| formula | symmetry | case | method | work function [eV] |
|---|---|---|---|---|
| (001) Y₅GaTe₅ surface | C2/m | - | r2SCAN+rVV10 | 4.6 |
| (001) BaTa₁₀C₉ surface | P4/mmm | - | r²SCAN | 2.1 |
| MgNi4As2 | P42/mnm | (111) surface, no spin | r²SCAN | 4.6 |
| (001) K₂BaAu₄ surface | Immm | - | r²SCAN | 1.7 |
| (001) Zn₈Ti₁₂N₉ surface | P-1 | - | r²SCAN | 4.2 |
| (001) CuAsSe surface | Pbcn | - | r²SCAN | 5.2 |
| ThAuH | Cmcm | (130) surface | r²SCAN | 3.2 |
| (0001) RePt₂ surface | P-3m1 | - | r2SCAN+rVV10 | 5.1 |